Calculated properties

With rev-vdW-DF2, we obtain for the reaction Ni(Me-amd)2* + H* → Ni(Me-amd)* + HMe-amd* on Al-terminated NiAl(100) (HMe-amd: N,N'-dimethylacetamidine, Me-amd: N,N'-dimethylacetamidinate) (remark: a lower path, on which other bonds change too, may exist; the barrier may be far too high, as the path may not begin at the reactant's lowest pose) a breaking Ni-N bond distance at the TS of 2.03 Å, a N···H distance in the TS geometry (bond making) of 1.45 Å, a transition-state imaginary-mode wavenumber with immobile slab atoms, sign dropped of 923 1/cm, a Q_ads^TS (Bader, net) of -3.19 e and a zero-point energy correction to the forward activation energy of 0.01 eV.